Computed values

DFT-PBEsol gives ordered Sc0.25Ga0.5Al0.25N (#111) (-1% biaxial strain in the (001) plane) a hole mass (harmonic mean over directions) of 1.562 m_e, an energy relative to the unstrained cell of 1.612 meV/atom and a mean in-plane stress, positive in tension of -2.126 GPa. DFT-PBE predicts that ordered InCl0.5I0.5 (#123) has a hole mass (harmonic mean over directions) of 0.253 m_e, a shear modulus (Hill average) of 5.90 GPa, a Young's modulus (Hill average) of 15.72 GPa, an elastic constant C11 of 23.99 GPa and an elastic constant C12 of 16.42 GPa. DFT-PBEsol gives Li2AsTaO6 (#146) a hole mass (harmonic mean over directions) of 3.673 m_e. DFT-PBE predicts that a sheet of LiBiCl4 has a hole mass (harmonic mean over directions) of 1.158 m_e.